Simulation summary

Q: What does r2SCAN+rVV10 give for monoclinic BaNi2Sn2 (C2/m)?
A: The shear modulus is 26 GPa and the Young's modulus is 67 GPa.

Task: estimate the r²SCAN result for the (021) surface of Ba2MgAsP (Cmc21) (remark: may be polar).
Answer: surface energy 0.7 J/m²